HSE06 ΔSCF on r2SCAN+rVV10 geometries predicts that a surface Si atom (bonded to 3 N, and to F of the adsorbate; 0.2 Å below the adsorbate-free surface's top heavy atom; one of 3 alike) beside reacted ClF3 (split into Cl (on N) and 3 × F (on Si)) on clean β-Si3N4(0001) slab (adsorbed at a surface density of 0.67 × 10¹⁴ per cm²) (remark: its lab check passed, but had no case like this; the surface is metastable, as it has a lower form; other products may be lower) has a core-level Si 2p3/2 binding energy (from the vacuum level of the adsorbate-free surface, calibrated to one measured line) of 107.41 eV and a core-level Si 2p3/2 binding-energy shift (relative to the substrate's own line) of 0.60 eV.